According to MACE-MPA-0 (machine-learned potential), LaPtN [P42/mmc] has a G_VRH of 35.54 GPa, a VRH Young's modulus of 95.86 GPa, an elastic modulus C11 of 183.0 GPa, an elastic modulus C12 of 100.5 GPa, an elastic modulus C13 of 64.52 GPa and an elastic modulus C33 of 143.2 GPa. According to PET-OMAD-S (machine-learned potential), InGaTe [P3m1] has a G_VRH of 17.26 GPa, a VRH Young's modulus of 44.21 GPa, an elastic modulus C11 of 56.37 GPa, an elastic modulus C12 of 12.39 GPa, an elastic modulus C13 of 30.03 GPa and an elastic modulus C33 of 46.02 GPa. At the Stillinger-Weber (force field) level, Cd3Hg3S2Se4 [#1] shows a G_VRH of 26.87 GPa, a VRH Young's modulus of 69.49 GPa, a max. Γ phonon freq. (computed cell) of 352.2 1/cm, a formation energy referenced to the Cc phases of Cd3SSe2 and Hg3SSe2 of 1.445 meV atom⁻¹, a ν_VRH of 0.293 and a polycrystalline longitudinal elastic wave velocity vl of 3.679 km/s. According to PBEsol, Ag3NbSeTe3 [#160] has a G_VRH of 19.39 GPa, a VRH Young's modulus of 52.09 GPa, an elastic modulus C11 of 70.73 GPa, an elastic modulus C12 of 30.64 GPa, an elastic modulus C13 of 44.45 GPa and an elastic modulus C33 of 163.0 GPa. According to PBEsol, RbLuO2 [#194] has a G_VRH of 54.16 GPa, a VRH Young's modulus of 135.9 GPa, an elastic modulus C11 of 202.5 GPa, an elastic modulus C12 of 56.25 GPa and an elastic modulus C13 of 36.42 GPa. According to r²SCAN+D3(BJ), V4C2AsP3 [Pm] (remark: doubtful: the cell is unstable against strain in DFT) has a G_VRH of 88.98 GPa, a VRH Young's modulus of 230.7 GPa and a ν_VRH of 0.296. According to PET-OMat-S (machine-learned potential), Ti4FeS4 [#87] has a G_VRH of 63.10 GPa, a VRH Young's modulus of 158.7 GPa, an elastic modulus C11 of 173.0 GPa, an elastic modulus C12 of 86.50 GPa, an elastic modulus C13 of 68.71 GPa and an elastic modulus C33 of 188.8 GPa. According to PBEsol, GaAlBP3 [Imm2] has a G_VRH of 63.36 GPa, a VRH Young's modulus of 158.1 GPa, a ν_VRH of 0.247, a Vickers hardness (empirical model) of 9.568 GPa and a polycrystalline longitudinal elastic wave velocity vl of 7.634 km/s. At the MACE-MPA-0 (machine-learned potential) level, La3MnSb [#99] shows a G_VRH of 14.89 GPa, a VRH Young's modulus of 39.17 GPa, an elastic modulus C11 of 39.45 GPa, an elastic modulus C12 of 27.06 GPa, an elastic modulus C13 of 35.98 GPa and an elastic modulus C33 of 61.82 GPa. At the PET-OMAD-S (machine-learned potential) level, TaW2Mo5 [#139] shows a G_VRH of 97.50 GPa, a VRH Young's modulus of 259.9 GPa, an elastic modulus C11 of 383.1 GPa, an elastic modulus C12 of 216.2 GPa, an elastic modulus C13 of 177.2 GPa and an elastic modulus C33 of 421.4 GPa. At the PET-OMAD-S (machine-learned potential) level, ScTiAl6 [#225] shows a G_VRH of 62.22 GPa, a VRH Young's modulus of 152.4 GPa, a max. Γ phonon freq. (computed cell) of 361.7 1/cm, a formation energy referenced to the Pm-3m phases of TiAl3 and ScAl3 of 9.011 meV atom⁻¹, a ν_VRH of 0.225 and a polycrystalline longitudinal elastic wave velocity vl of 7.293 km/s. According to PET-OMAD-S (machine-learned potential), Zr2CO [#160] has a G_VRH of 97.14 GPa, a VRH Young's modulus of 248.6 GPa, an elastic modulus C11 of 343.4 GPa, an elastic modulus C12 of 101.7 GPa, an elastic modulus C13 of 103.5 GPa and an elastic modulus C33 of 392.4 GPa. At the MACE-MPA-0 (machine-learned potential) level, MnFe2CuN [#123] shows a G_VRH of 83.63 GPa, a VRH Young's modulus of 216.4 GPa, an elastic modulus C11 of 316.4 GPa, an elastic modulus C12 of 151.7 GPa, an elastic modulus C13 of 97.69 GPa and an elastic modulus C33 of 265.8 GPa. At the PET-MAD-S 1.6+D3(BJ) (machine-learned potential) level, LiCd2InTe2Se2 [#42] shows a G_VRH of 14.34 GPa, a VRH Young's modulus of 38.07 GPa, a max. Γ phonon freq. (computed cell) of 339.3 1/cm, a formation energy referenced to the I-42m phases of LiCd2InTe4 and LiCd2InSe4 of 12.41 meV atom⁻¹, a ν_VRH of 0.327 and a polycrystalline longitudinal elastic wave velocity vl of 3.258 km/s. According to MACE-MPA-0 (machine-learned potential), Sc2SeP [R-3m] has a G_VRH of 58.62 GPa, a VRH Young's modulus of 141.2 GPa, an elastic modulus C11 of 160.4 GPa, an elastic modulus C12 of 35.95 GPa, an elastic modulus C13 of 46.58 GPa and an elastic modulus C33 of 138.1 GPa. According to MACE-MPA-0 (machine-learned potential), Sn4Se5 [#87] has a G_VRH of 16.86 GPa, a VRH Young's modulus of 43.81 GPa, an elastic modulus C11 of 66.53 GPa, an elastic modulus C12 of 19.29 GPa, an elastic modulus C13 of 17.53 GPa and an elastic modulus C33 of 87.24 GPa. At the PET-OMat-S (machine-learned potential) level, Y2ScRh3Ni6 [C2/m] shows a G_VRH of 55.04 GPa, a VRH Young's modulus of 145.6 GPa, a max. Γ phonon freq. (computed cell) of 259.0 1/cm, a formation energy referenced to the P4/mmm phases of ScRhNi2 and YRhNi2 of 6.112 meV atom⁻¹, a ν_VRH of 0.322 and a polycrystalline longitudinal elastic wave velocity vl of 5.001 km/s. According to Stillinger-Weber (force field), ZnHg3S2Te2 [#160] has a G_VRH of 18.30 GPa, a VRH Young's modulus of 49.40 GPa, an elastic modulus C11 of 78.18 GPa, an elastic modulus C12 of 42.37 GPa, an elastic modulus C13 of 41.26 GPa and an elastic modulus C33 of 88.08 GPa. According to HISS, LaAlS2 [Pmn21] has a G_VRH of 44.81 GPa, a VRH Young's modulus of 103.3 GPa, a max. Γ phonon freq. (computed cell) of 439.0 1/cm, a ν_VRH of 0.153, a polycrystalline longitudinal elastic wave velocity vl of 4.987 km/s and a S-wave velocity of the polycrystalline material of 3.192 km/s. At the PET-OMAD-S (machine-learned potential) level, Sc2HfN [#71] shows a G_VRH of 44.58 GPa, a VRH Young's modulus of 116.2 GPa, a ν_VRH of 0.304, a polycrystalline longitudinal elastic wave velocity vl of 4.845 km/s, a S-wave velocity of the polycrystalline material of 2.572 km/s and an elastic Debye temperature θD of 330.3 K. At the PBEsol level, CuAgHgSnS4 [#82] shows a G_VRH of 19.66 GPa, a VRH Young's modulus of 53.80 GPa, a max. Γ phonon freq. (computed cell) of 328.9 1/cm, a formation energy referenced to the I-42m phases of Cu2HgSnS4 and Ag2HgSnS4 of -2.935 meV atom⁻¹, a ν_VRH of 0.368 and a polycrystalline longitudinal elastic wave velocity vl of 4.047 km/s. According to MACE-MPA-0 (machine-learned potential), TaPt6Sn [P4/mmm] has a G_VRH of 57.62 GPa, a VRH Young's modulus of 158.5 GPa, an elastic modulus C11 of 300.2 GPa, an elastic modulus C12 of 178.7 GPa, an elastic modulus C13 of 170.6 GPa and an elastic modulus C33 of 275.6 GPa. At the PET-MAD-S 1.6 (machine-learned potential) level, TiV2Mo9 [#71] shows a G_VRH of 85.11 GPa, a VRH Young's modulus of 220.5 GPa, a max. Γ phonon freq. (computed cell) of 273.5 1/cm, a formation energy referenced to the Fm-3m phases of VMo3 and TiMo3 of -2.468 meV atom⁻¹, a ν_VRH of 0.296 and a polycrystalline longitudinal elastic wave velocity vl of 5.648 km/s. According to PET-OMat-S (machine-learned potential), LiBaInSb2 [#119] has a G_VRH of 13.26 GPa, a VRH Young's modulus of 34.96 GPa, an elastic modulus C11 of 62.24 GPa, an elastic modulus C12 of 14.14 GPa, an elastic modulus C13 of 21.50 GPa and an elastic modulus C33 of 49.92 GPa.